Compound  Space group  Functional  Bulk modulus [GPa]  measured
cubic cesium lead chloride  -  revTPSS  22  bulk modulus = 20.5 GPa (cubic perovskite, 323 K, adiabatic, from single-crystal constants, pulse ultrasonic elastic constants)
scheelite-type lead tungstate  -  BLYP  60  bulk modulus = 67 GPa
rock salt titanium nitride  -  OFR2  300  bulk modulus = 277 GPa
cubic perovskite TlMnCl3  Pm-3m  DFT-LDA  48  -